Computed values

r2SCAN predicts that a (210) slab of SnFeHf [#216] has a surface energy of 1.72 J/m².